Computed values

adsorbed N on the H-saturated Si(111) surface, one H per surface Si atom, coverage 0.87 per nm², reacted: NH (with H from the surface, on Si); ωB97M-V//r2SCAN+rVV10 (remark: not checked against measurements; other products may be lower); reactive adsorption energy from the gas (negative if exothermic): -4.06 eV
BCl3/a-SiO2 (4.1 F nm⁻²), coverage 0.69 per nm², reacted: split into BCl2 (on O) and Cl (on Si), 1 B-Cl bond opened; HSE06-D3//r2SCAN+rVV10 (remark: not checked against measurements; one small patch, and a learned potential made the glass; the surface is metastable, as it has a lower form; other products may be lower); reactive adsorption energy from the gas (negative if exothermic): -1.39 eV
AlMe2Cl adsorbed on bare amorphous Al2O3, coverage 0.90 per nm², reacted: split into AlC2H6 (on Al and O) and Cl (on Al), 1 Al-Cl bond opened; HSE06-D3//r2SCAN+rVV10 (remark: not checked against measurements; one small patch, and a learned potential made the glass; counts from the monomer, though the vapour can be largely dimers; other products may be lower); reactive adsorption energy from the gas (negative if exothermic): -3.37 eV